Simulation summary

gas-phase dissociation Cu(OH)(dmap)⁺ → Cu(dmap) + OH⁺, dmap: 1-dimethylamino-2-propoxo by ωB97M-V//ωB97X-D3(BJ) (remark: not checked against measurements; a ground state's spin is unsure; the ion is at best metastable) → dissociation energy at 0 K 8.00 eV
amorphous In-Zn oxide (In:Zn = 1:1), O atom (bonded to 3 In and 1 Zn; 3.34 Å from the defect) at an O vacancy (charge +2; the missing O was bonded to 2 In and 2 Zn; nearest metals Zn at 2.3 Å, In at 2.5 Å, In at 2.7 Å, Zn at 3.1 Å and Zn at 3.2 Å) by DFT-r2SCAN (remark: such values missed their lab check; a learned potential made the glass) → quadrupole coupling C_Q of ¹⁷O 2.57 MHz, field-gradient asymmetry η 0.73
0.25 ML O(hcp)/Ru(0001)-(2×2), surface Ru atom (bonded to O and 9 Ru, and to Se of the adsorbate; 1.1 Å below the adsorbate-free surface's top heavy atom; one of 2 alike) beside reacted H2Se (split into HSe (on Ru) and H (on Ru)), coverage 0.99 per nm² by r2SCAN+rVV10 (remark: other products may be lower) → bond length Ru-O 2.04 Å, shortest bond length Ru-Ru 2.55 Å, longest bond length Ru-Ru 2.87 Å, bond length Ru-Se (to the adsorbate) 2.95 Å
ferroelectric orthorhombic phase of ZrO₂ with 6.25% Si on cation sites, the dopants filling neighbouring cation layers perpendicular to [010] one after another, stress-free, Zr30Si2O64 cell by r2SCAN+rVV10 (remark: not checked against measurements) → Hill bulk modulus 197 GPa, Hill shear modulus 90 GPa